transition-state theory on HSE06-D3(BJ)//r2SCAN+rVV10 predicts that tris(tert-butoxy)(hydroxy)silane adsorbed on methylated amorphous SiO₂ with 2.8 Si-CH₃/nm² and 1.4 OH/nm² (model of SiOCH) (surface cell area 1.45 nm²) (remark: not checked against measurements; one patch of a glass that a learned potential made; the slab may have a lower form) has a molecular desorption activation energy from the local Arrhenius slope at 250 °C of 1.09 eV, a log10 of the molecular desorption rate constant in s⁻¹ at 150 °C of 7.0, a log10 of the molecular desorption rate constant in s⁻¹ at 250 °C of 9.5, a log10 of the molecular desorption rate constant in s⁻¹ at 350 °C of 11.2 and a log10 of the molecular desorption rate constant in s⁻¹ at 450 °C of 12.3.